First-principles data

r²SCAN gives In3P2As in Imm2, #44 a hole mass (harmonic mean over directions) of 0.129 m_e.

r²SCAN predicts that Ag4Cd2Si2SeS7 in Pm has a hole mass (harmonic mean over directions) of 0.790 m_e, a highest zone-centre vibration of the computed cell of 510.8 cm⁻¹ and an energy of mixing from Ag2CdSiS4 and Ag2CdSiSe4 in the Pmn21 structure of 3.142 meV/atom.

LDA predicts that wolframite-type MgMoO4 in P2/c has a hole mass (harmonic mean over directions) of 2.841 m_e.

r²SCAN gives Cs2CaCdBr6 in Fm-3m, #225 (remark: doubtful) a hole mass (harmonic mean over directions) of 1.298 m_e.

PBEsol predicts that SrCa2N2 in P-3m1 has a hole mass (harmonic mean over directions) of 1.418 m_e, a shear modulus (Hill average) of 30.52 GPa, a Young's modulus (Hill average) of 79.82 GPa, an elastic constant C11 of 126.7 GPa and an elastic constant C12 of 53.53 GPa.

r²SCAN predicts that Ca2H2O2ClBr in P3m1, #156 has a hole mass (harmonic mean over directions) of 1.102 m_e.

vdW-DF2 gives BaV2PdO8 in P-3, #147 a hole mass (harmonic mean over directions) of 2.586 m_e, a shear modulus (Hill average) of 28.68 GPa, a Young's modulus (Hill average) of 69.80 GPa, an elastic constant C11 of 69.83 GPa and an elastic constant C12 of 15.48 GPa.

PBEsol predicts that Be4Zn4S5Se3 in P3m1 has a hole mass (harmonic mean over directions) of 0.422 m_e, a shear modulus (Hill average) of 41.61 GPa, a Young's modulus (Hill average) of 106.4 GPa, an elastic constant C11 of 135.4 GPa and an elastic constant C12 of 54.15 GPa.